{"compound": "amorphous Al2O3 with 7.2 OH/nm²", "system": "reaction O-[C6H12BO2]* + MoO2Cl2 → O-MoO2Cl* + [C6H12BO2]Cl at a full inhibitor layer of pinacolborane (bound by HBpin + H* → BC6H12O2* + H2; 2.7 per nm²), in-plane cell area 1.11 nm²", "method": "r²SCAN+rVV10", "remark": "an unconfirmed saddle; one patch of a glass that a learned potential made; the slab has a lower form", "reacting B···Cl separation at the transition state [Å]": 1.77, "reacting Mo···O separation at the transition state [Å]": 1.86, "reacting B···O separation at the transition state [Å]": 2.20, "reacting Mo···Cl separation at the transition state [Å]": 3.90}